Computed values

ordered AlP0.5As0.5 (space group R3m, #160), substitutional S impurity at the As site (S(As)), +1.5% biaxial strain in the (0001) plane (cubic {111}), 1 in 7 substituted by PET-OMat-S (machine-learned potential) → substitution energy -0.47 eV
InSSe2Y (space group R3m, #160), two-dimensional crystal, 3-layer stack by PBE+D3(BJ) → mean nearest-neighbour (NN) spacing 2.702 angstrom, thickness d from the bottommost to the topmost atom 24.82 angstrom, mean interlayer distance 9.248 angstrom
zinc-blende AlAs(110) surface, film 10.1 angstroms in thickness by HSE06@PBE → E_vac − E_VBM 5.73 eV [experimental value: AlAs (F-43m): ionisation energy 6 eV]
S6Ta2W (space group Cm, #8) by PBE+D3(BJ) → cell volume per atom 18.1 Å3/atom
ordered PbS0.75Se0.25(10-10) surface (space group R-3m, #166), film 3.6 angstroms in thickness by DFT-r2SCAN → electron affinity (EA) 3.63 eV
Li3Sr (space group Fm-3m, #225) by DFT-PBEsol (remark: doubtful: the cell and its end members may not have kept one structure) → mixing enthalpy (reference states: Sr and Li, both in space group Im-3m) 73.75 meV atom⁻¹
ordered CsGaTe1.5S0.5 (space group P1, #1) by DFT-PBE → average electron effective mass 0.66 m0
ordered Ga0.5Al0.5N(11-20) surface (space group P3m1, #156), film 9.4 angstroms in thickness by PBE+D3(BJ) (remark: doubtful: it includes the strain energy of another functional's geometry) → specific surface energy 2.41 J m⁻²
CaGeSi(11-20) surface (space group R3m, #160), film 9.8 angstroms in thickness by DFT-r2SCAN (remark: doubtful: the gap is so narrow that the bands may be crossed or inverted) → calculated minimum direct band gap 0.301 eV
VNiSi (space group F-43m), neutral Ni vacancy, 24-atom cell, from the pure elements by MACE-MPA-0 (machine-learned potential) → E_form 0.88 eV
ordered Cd0.5Zn0.5Se0.25Te0.75 (space group Pmm2, #25) by r2SCAN+rVV10 → calculated electronic band gap 1.00 eV
GeSnSSe (space group R3m), (11-20) surface, 8.0 Å film by DFT-PBEsol → specific surface energy 0.27 J m⁻²
L12 NbZn3(111) surface, film 6.8 angstroms in thickness by DFT-PBE → mean nearest-neighbour (NN) spacing 2.714 angstrom, film thickness measured between the outermost atomic centers 4.614 angstrom, closest atom–atom distance 2.706 angstrom
B2 CoFe(110) surface (space group Pm-3m, #221), film 8.0 angstroms in thickness by DFT-r2SCAN → electronic density of states near the Fermi level (within about 0.2 eV) 0.475 states/eV per atom, spin polarization near the Fermi level -36.61 %, largest on-site spin moment 3.092 μB
F4NaY(11-20) surface (space group R-3m, #166), film 3.9 angstroms in thickness by DFT-PBE → specific surface energy 0.32 J m⁻²
ordered Ta0.5Nb0.5C (space group R-3m, #166), substitutional Si impurity at the C site (Si(C)), 1/14 substitution by DFT-PBEsol → lattice parameter a 3.181 angstrom, c lattice constant 15.57 angstrom, average distance from the dopant site to its 6 nearest neighbors 2.421 angstrom, change in cell volume per atom 3.543 %